- Na$_2$SrMnV$_2$O$_8$ (P2$_1$/c, No. 14): r2SCAN+U elastic constant (C44) 32.8 GPa, elastic constant (C55) 38.6 GPa, elastic constant (C66) 36.0 GPa, elastic constant (C15) 2.1 GPa, elastic constant (C25) 1.8 GPa, elastic constant (C35) 4.6 GPa
- BaCa$_2$Ti$_2$O$_7$ (I4/mmm, No. 139): r2SCAN shifted to the HSE06 gap refractive index at long wavelengths 2.15, electronic permittivity 4.61, refractive index at 589 nm 2.22, birefringence at long wavelengths 0.044, birefringence at 589 nm 0.050, Abbe number 21